First-principles data

With DFT-r2SCAN, we obtain for BaCaIn2Sn2 (P-3m1) an ε<sub>2</sub> at 0.5 eV excluding the intraband (Drude) term of 4.6, an ε<sub>2</sub> at 0.75 eV excluding the intraband (Drude) term of 7.3, an ε<sub>2</sub> at 1 eV excluding the intraband (Drude) term of 9.9, an ε<sub>2</sub> at 1.25 eV excluding the intraband (Drude) term of 15, an ε<sub>2</sub> at 1.5 eV excluding the intraband (Drude) term of 22 and an ε<sub>2</sub> at 2 eV excluding the intraband (Drude) term of 14. Calculations on Fr2RbCeCl6 (Fm-3m) with r2SCAN+U yield an electron effective mass m<sub>n</sub>* (density of states) of 25 m_0, a N<sub>c</sub> at room temperature of 3.1e+21 cm⁻³, a spacing of the two lowest conduction bands in the spin channel of the CBM of 0.00 eV, an E<sub>CBM</sub>(opposite spin) − E<sub>CBM</sub> of 0.81 eV, a valence-band density-of-states effective mass of 21 m_0 and a hole effective density of states (Nv) at room temperature of 2.4e+21 cm⁻³. With DFT-r2SCAN, we obtain for potassium sodium chromium hydride (KNa<sub>2</sub>CrH<sub>6</sub>) (P2<sub>1</sub>/c) a net magnetic moment μ of 0.3 μ_B/atom. With DFT-r2SCAN, we obtain for cubic perovskite TcSrO<sub>3</sub> an average net Bader charge per Sr atom of 1.64 e, an average net Bader charge per Tc atom of 2.11 e and an average net Bader charge per O atom of -1.25 e. Calculations on NH<sub>4</sub>CmP<sub>4</sub>O<sub>12</sub> (C2/c) with DFT-r2SCAN yield a formation energy relative to the convex hull of 0.0 meV atom⁻¹, a cohesive energy of 5.10 eV per atom, a D<sub>calc</sub> of 3.91 g/cm³, a total magnetization of 7 μB per formula unit and a formation energy with SOC of -2.119 eV per atom. With DFT-r2SCAN, we obtain for YCuZnAs2 (P3m1) a mean Y Bader volume of 15.3 Å³, a mean Cu Bader volume of 14.8 Å³, a mean Zn Bader volume of 14.2 Å³ and a mean As Bader volume of 26.5 Å³. Calculations on intermetallic CaAuIn<sub>4</sub> (Pmma) with DFT-r2SCAN yield an average net Bader charge per Ca atom of 1.39 e, an average net Bader charge per Au atom of -1.12 e and an average net Bader charge per In atom of -0.07 e. With DFT-r2SCAN, we obtain for barium iridium silicide (BaIr<sub>2</sub>Si<sub>2</sub>) (Fddd) a real dielectric function ε<sub>1</sub>(633 nm) of 4.9 and an imaginary part of the dielectric constant at a wavelength of 633 nm of 7.4. Calculations on Ca4NiCo3Si8O24 (P1) with r2SCAN+U yield an elastic stiffness C11 of 237 GPa, an elastic stiffness C12 of 74.1 GPa, an elastic stiffness C13 of 73.3 GPa, an elastic stiffness C22 of 220 GPa, an elastic stiffness C23 of 79.3 GPa and an elastic stiffness C33 of 216 GPa. With DFT-r2SCAN, we obtain for calcium lanthanum palladium antimonide (CaLaPd<sub>5</sub>Sb<sub>2</sub>) (P4/mmm) a bare Drude plasma energy of 3.66 eV, a lowest principal unscreened plasma frequency of 3.50 eV, a lowest plasmon excitation energy of 11.08 eV, a plasmonic FOM (−Re ε/Im ε) at 633 nm of 0.18, a solar energy absorption of an opaque layer of 42 % and a visible light transmittance of a 10 nm film of 30 %. Calculations on CsCd2 (Imma) with DFT-r2SCAN yield a mean Cs Bader volume of 39.3 Å³ and a mean Cd Bader volume of 36.0 Å³. Calculations on barium palladium silicide (Ba<sub>4</sub>Pd<sub>3</sub>Si) (Pmm2) with DFT-r2SCAN yield an enthalpy of formation of -0.5 eV per atom. Calculations on cesium cerium manganese selenide (CsCeMnSe<sub>3</sub>) (Cmcm) with r2SCAN+rVV10 yield a V/N of 32 Å^3/atom. Calculations on bismuth aluminum oxide (Bi<sub>2</sub>Al<sub>4</sub>O<sub>9</sub>) (Pbam) with DFT-r2SCAN yield a valence-band separation E<sub>v1</sub> − E<sub>v2</sub> of 0.06 eV. Calculations on intermetallic YSc<sub>2</sub>Ga (Cmcm) with DFT-r2SCAN yield a net magnetic moment μ of 0.5 μ_B/atom. With DFT-r2SCAN, we obtain for ordered Hf<sub>0.5</sub>Zr<sub>0.5</sub>CuGe<sub>2</sub> (P4mm) an ε<sub>2</sub> at 0.5 eV excluding the intraband (Drude) term of 37, an ε<sub>2</sub> at 0.75 eV excluding the intraband (Drude) term of 25, an ε<sub>2</sub> at 1 eV excluding the intraband (Drude) term of 29, an ε<sub>2</sub> at 1.25 eV excluding the intraband (Drude) term of 34, an ε<sub>2</sub> at 1.5 eV excluding the intraband (Drude) term of 27 and an ε<sub>2</sub> at 2 eV excluding the intraband (Drude) term of 23.